Simulation summary

Ni (Fm-3m), no spin
functional: PBE
energy with respect to the ferromagnetically initialized state: 56.72 meV per Ni atom